According to G0W0@ωB97X-D3(BJ)//ωB97X-D3(BJ), gaseous BMe2F (name: fluorodimethylborane) (remark: not checked against measurements) has a BE of occupied level 8 (levels counted from the highest, degeneracies grouped) of 22.7 eV, a BE of occupied level 9 (levels counted from the highest, degeneracies grouped) of 23.4 eV and a BE of occupied level 10 (levels counted from the highest, degeneracies grouped) of 37.4 eV.
At the G0W0@ωB97X-D3(BJ)//ωB97X-D3(BJ) level, gaseous GaMe3(NH3) (name: amminetrimethylgallium) (remark: not checked against measurements) shows a BE of occupied level 8 (levels counted from the highest, degeneracies grouped) of 21.4 eV, a BE of occupied level 9 (levels counted from the highest, degeneracies grouped) of 24.2 eV and a BE of occupied level 10 (levels counted from the highest, degeneracies grouped) of 29.3 eV.
At the G0W0@ωB97X-D3(BJ)//ωB97X-D3(BJ) level, gaseous InMe2(NSi2H6) (name: (disilylamido)dimethylindium) (remark: not checked against measurements) shows a BE of occupied level 8 (levels counted from the highest, degeneracies grouped) of 13.0 eV, a BE of occupied level 9 (levels counted from the highest, degeneracies grouped) of 14.1 eV, a BE of occupied level 10 (levels counted from the highest, degeneracies grouped) of 14.4 eV, a BE of occupied level 11 (levels counted from the highest, degeneracies grouped) of 16.7 eV, a BE of occupied level 12 (levels counted from the highest, degeneracies grouped) of 18.0 eV and a BE of occupied level 13 (levels counted from the highest, degeneracies grouped) of 21.9 eV.
According to G0W0@ωB97X-D3(BJ)//ωB97X-D3(BJ), gaseous i-C4H10 (name: isobutane) (remark: not checked against measurements) has a BE of occupied level 8 (levels counted from the highest, degeneracies grouped) of 22.3 eV and a BE of occupied level 9 (levels counted from the highest, degeneracies grouped) of 25.5 eV.
At the G0W0@ωB97X-D3(BJ)//ωB97X-D3(BJ) level, gaseous InMe2(CH2Ph) (name: (benzyl)dimethylindium) (remark: not checked against measurements) shows a BE of occupied level 8 (levels counted from the highest, degeneracies grouped) of 13.5 eV, a BE of occupied level 9 (levels counted from the highest, degeneracies grouped) of 13.7 eV, a BE of occupied level 10 (levels counted from the highest, degeneracies grouped) of 14.3 eV, a BE of occupied level 11 (levels counted from the highest, degeneracies grouped) of 15.3 eV, a BE of occupied level 12 (levels counted from the highest, degeneracies grouped) of 16.8 eV and a BE of occupied level 13 (levels counted from the highest, degeneracies grouped) of 18.8 eV.
At the G0W0@ωB97X-D3(BJ)//ωB97X-D3(BJ) level, gaseous SnCl3(NiPr2) (name: trichloro(diisopropylamido)tin) (remark: not checked against measurements) shows a BE of occupied level 8 (levels counted from the highest, degeneracies grouped) of 12.6 eV, a BE of occupied level 9 (levels counted from the highest, degeneracies grouped) of 13.1 eV, a BE of occupied level 10 (levels counted from the highest, degeneracies grouped) of 13.4 eV, a BE of occupied level 11 (levels counted from the highest, degeneracies grouped) of 13.6 eV, a BE of occupied level 12 (levels counted from the highest, degeneracies grouped) of 13.9 eV and a BE of occupied level 13 (levels counted from the highest, degeneracies grouped) of 14.1 eV.
According to G0W0@ωB97X-D3(BJ)//ωB97X-D3(BJ), gaseous SbO2Cl (name: chlorodioxoantimony) (remark: not checked against measurements) has a BE of occupied level 8 (levels counted from the highest, degeneracies grouped) of 26.5 eV, a BE of occupied level 9 (levels counted from the highest, degeneracies grouped) of 28.9 eV and a BE of occupied level 10 (levels counted from the highest, degeneracies grouped) of 29.6 eV.
According to G0W0@ωB97X-D3(BJ)//ωB97X-D3(BJ), gaseous SiMeCl3 (name: trichloro(methyl)silane) (remark: not checked against measurements) has a BE of occupied level 8 (levels counted from the highest, degeneracies grouped) of 23.4 eV, a BE of occupied level 9 (levels counted from the highest, degeneracies grouped) of 25.4 eV and a BE of occupied level 10 (levels counted from the highest, degeneracies grouped) of 26.4 eV.
At the G0W0@ωB97X-D3(BJ)//ωB97X-D3(BJ) level, gaseous AlH2(nBu) (name: butyldihydridoaluminium) (remark: not checked against measurements) shows a BE of occupied level 8 (levels counted from the highest, degeneracies grouped) of 16.2 eV, a BE of occupied level 9 (levels counted from the highest, degeneracies grouped) of 19.1 eV, a BE of occupied level 10 (levels counted from the highest, degeneracies grouped) of 21.2 eV, a BE of occupied level 11 (levels counted from the highest, degeneracies grouped) of 23.3 eV and a BE of occupied level 12 (levels counted from the highest, degeneracies grouped) of 25.5 eV.
At the G0W0@ωB97X-D3(BJ)//ωB97X-D3(BJ) level, gaseous GaMe(AsH3) (name: (arsine)(methyl)gallium) (remark: not checked against measurements) shows a BE of occupied level 8 (levels counted from the highest, degeneracies grouped) of 25.3 eV.
According to G0W0@ωB97X-D3(BJ)//ωB97X-D3(BJ), gaseous SnBr3I (name: tribromoiodotin) (remark: not checked against measurements) has a BE of occupied level 8 (levels counted from the highest, degeneracies grouped) of 24.3 eV and a BE of occupied level 9 (levels counted from the highest, degeneracies grouped) of 24.9 eV.
At the G0W0@ωB97X-D3(BJ)//ωB97X-D3(BJ) level, gaseous Sb(OH)3 (name: trihydroxoantimony) (remark: not checked against measurements) shows a BE of occupied level 8 (levels counted from the highest, degeneracies grouped) of 17.0 eV, a BE of occupied level 9 (levels counted from the highest, degeneracies grouped) of 19.3 eV, a BE of occupied level 10 (levels counted from the highest, degeneracies grouped) of 30.5 eV and a BE of occupied level 11 (levels counted from the highest, degeneracies grouped) of 31.3 eV.
At the G0W0@ωB97X-D3(BJ)//ωB97X-D3(BJ) level, gaseous GaCl2(OSiMe3) (name: dichloro(trimethylsiloxo)gallium) (remark: not checked against measurements) shows a BE of occupied level 8 (levels counted from the highest, degeneracies grouped) of 13.7 eV, a BE of occupied level 9 (levels counted from the highest, degeneracies grouped) of 14.2 eV, a BE of occupied level 10 (levels counted from the highest, degeneracies grouped) of 14.7 eV, a BE of occupied level 11 (levels counted from the highest, degeneracies grouped) of 15.4 eV, a BE of occupied level 12 (levels counted from the highest, degeneracies grouped) of 17.2 eV and a BE of occupied level 13 (levels counted from the highest, degeneracies grouped) of 22.2 eV.
At the G0W0@ωB97X-D3(BJ)//ωB97X-D3(BJ) level, gaseous 2-C5F8 (name: octafluoro-2-pentyne) (remark: not checked against measurements) shows a BE of occupied level 8 (levels counted from the highest, degeneracies grouped) of 20.1 eV, a BE of occupied level 9 (levels counted from the highest, degeneracies grouped) of 20.4 eV, a BE of occupied level 10 (levels counted from the highest, degeneracies grouped) of 21.2 eV, a BE of occupied level 11 (levels counted from the highest, degeneracies grouped) of 21.5 eV, a BE of occupied level 12 (levels counted from the highest, degeneracies grouped) of 22.0 eV and a BE of occupied level 13 (levels counted from the highest, degeneracies grouped) of 23.7 eV.
At the G0W0@ωB97X-D3(BJ)//ωB97X-D3(BJ) level, gaseous InPhCl2 (name: dichloro(phenyl)indium) (remark: not checked against measurements) shows a BE of occupied level 8 (levels counted from the highest, degeneracies grouped) of 13.1 eV, a BE of occupied level 9 (levels counted from the highest, degeneracies grouped) of 13.7 eV, a BE of occupied level 10 (levels counted from the highest, degeneracies grouped) of 14.8 eV, a BE of occupied level 11 (levels counted from the highest, degeneracies grouped) of 15.0 eV, a BE of occupied level 12 (levels counted from the highest, degeneracies grouped) of 15.4 eV and a BE of occupied level 13 (levels counted from the highest, degeneracies grouped) of 15.9 eV.
According to G0W0@ωB97X-D3(BJ)//ωB97X-D3(BJ), gaseous Zn(OiPr)2 (name: diisopropoxozinc) (remark: not checked against measurements) has a BE of occupied level 8 (levels counted from the highest, degeneracies grouped) of 14.0 eV, a BE of occupied level 9 (levels counted from the highest, degeneracies grouped) of 14.8 eV, a BE of occupied level 10 (levels counted from the highest, degeneracies grouped) of 14.8 eV, a BE of occupied level 11 (levels counted from the highest, degeneracies grouped) of 15.0 eV, a BE of occupied level 12 (levels counted from the highest, degeneracies grouped) of 15.3 eV and a BE of occupied level 13 (levels counted from the highest, degeneracies grouped) of 16.0 eV.
At the G0W0@ωB97X-D3(BJ)//ωB97X-D3(BJ) level, gaseous SnCl3(NEt2) (name: trichloro(diethylamido)tin) (remark: not checked against measurements) shows a BE of occupied level 8 (levels counted from the highest, degeneracies grouped) of 13.6 eV, a BE of occupied level 9 (levels counted from the highest, degeneracies grouped) of 13.6 eV, a BE of occupied level 10 (levels counted from the highest, degeneracies grouped) of 14.1 eV, a BE of occupied level 11 (levels counted from the highest, degeneracies grouped) of 14.8 eV, a BE of occupied level 12 (levels counted from the highest, degeneracies grouped) of 16.0 eV and a BE of occupied level 13 (levels counted from the highest, degeneracies grouped) of 16.3 eV.
At the G0W0@ωB97X-D3(BJ)//ωB97X-D3(BJ) level, gaseous Te(NEtMe)2 (name: bis(ethylmethylamido)tellurium) (remark: not checked against measurements) shows a BE of occupied level 8 (levels counted from the highest, degeneracies grouped) of 13.2 eV, a BE of occupied level 9 (levels counted from the highest, degeneracies grouped) of 13.7 eV, a BE of occupied level 10 (levels counted from the highest, degeneracies grouped) of 13.9 eV, a BE of occupied level 11 (levels counted from the highest, degeneracies grouped) of 14.2 eV, a BE of occupied level 12 (levels counted from the highest, degeneracies grouped) of 14.7 eV and a BE of occupied level 13 (levels counted from the highest, degeneracies grouped) of 15.1 eV.